Computed values

| Crystal | Symmetry | expt. | Method | Remark | E_form [eV/atom] |
|---|---|---|---|---|---|
| orthorhombic Bi5As4Te | Immm | - | PBEsol | - | 0.0 |
| orthorhombic CaZn | Cmcm | - | LDA | doubtful: it includes the strain energy of another functional's geometry | -0.2 |
| monoclinic ZrW2VC4 | C2/m | - | PBEsol | doubtful: the cells may differ in a second way, such as a distortion that only some of them made, so their differences needn't come from the stated change | -0.3 |
| tetragonal CuBiTe2 | I-42d | CuBiTe2 (phase not stated): formation enthalpy -61.3 kJ/mol (298 K, EMF) | r2SCAN | - | -0.1 |
| trigonal GeSn2 | P-3m1 | - | PET-OMat-S (machine-learned potential) | - | 0.1 |
| tetragonal ZrNbFe2Ir2Ga2 | P-4m2 | - | MACE-MPA-0 (machine-learned potential) | - | -0.4 |
| ScMnPt2 | P4/mmm | - | LDA | - | -0.7 |
| KLi2IrH6 | P-3m1 | - | r2SCAN | - | -0.5 |
| monoclinic Ni3Au8 | C2/m | - | PBEsol | - | 0.1 |
| rhombohedral InGa3S4 | R3m | - | r2SCAN | doubtful: it includes the strain energy of another functional's geometry | -0.7 |
| tetragonal Sr7Bi3O2 | I4/mmm | - | MACE-MPA-0 (machine-learned potential) | - | -1.6 |
| Sr2Ti2As2OF2 | I4/mmm | - | SevenNet-l3i5 (machine-learned potential) | - | -2.4 |